First-principles data

| crystal | case | functional | remark | work function φ [eV] |
|---|---|---|---|---|
| Pt3TeS4Se | I incorporated on the S sublattice (site 1 of 2) in a sheet, 1 of 16 replaced | GGA-PBEsol | doubtful | 4.24 |